Simulation summary

HSE06 on r²SCAN geometries gives a Ga atom (neighbours O at 1.91, 1.92, 1.94, 2.04 and 2.10 Å; nearest metal Ga at 2.98 Å; 4.47 Å from the defect) at an O vacancy (charge +1; the missing O was bonded to 3 Ga; nearest metals Ga at 1.7 Å, Ga at 2.0 Å, Ga at 2.8 Å, Ga at 3.1 Å and Ga at 3.4 Å) in am-Ga2O3 (remark: a learned potential made the glass; it may ionize in a larger cell; this form is never the stable one in HSE06) a s contribution to the local spin moment in the PAW sphere of 0.024 electrons, an α minus β p-electron population in the atom's PAW sphere of 0.015 electrons and a nd↑ − nd↓ in the atom's PAW sphere of 0.002 electrons. HSE06 ΔSCF on r²SCAN+rVV10 geometries predicts that a C atom (bonded to 3 H and C; C-C 1.52 Å) of intact adsorbed acetylacetone (enol) on bare (0001)-oriented β-Si3N4 surface (surface coverage 0.67 nm⁻²) (remark: not checked against measurements; the surface is metastable, as it has a lower form; at best metastable, as a reacted form is lower) has a C 1s core-level shift (CLS) referenced to the C atom bonded to 3 H and one C, 1.49 Å from the adjacent heavy atom, in an isolated acetylacetone molecule of -0.48 eV. rev-vdW-DF2 gives *Si2H6 → *SiH3SiH2 + *H on N(CH3)2*-precovered Mo(110), 2.7 N(CH3)2* nm⁻² (slab cell with a surface area of 1.12 nm²) (remark: this method missed its lab check on clean surfaces' barriers; the layer rearranges into a higher form than its reference, and a lower one may exist; an adsorbate has partly split; an adsorbed state may be short-lived; no saddle was found on the path; a reactant or product has no intact minimum; further bonds break past the saddle) a peak energy of the proposed pathway relative to the adsorbed products at infinite separation of 3.57 eV. HSE06 ΔSCF predicts that an O atom (bonded to 2 Si at 1.60 to 1.64 Å with an angle of 143°; 3.0 Å from the defect's centre; 1.7 Å into the amorphous SiO2 from the interface at the C face (000-1) of 4H-SiC) at interstitial H (charge +1; at the interface at the C face (000-1) of 4H-SiC) in a stack of SiO2 on the basal planes of 4H-SiC (remark: atoms' shifts narrowly missed their lab check; one small model of the interface) has a ΔEB(O 1s) relative to the same atom in the defect-free system of 0.84 eV.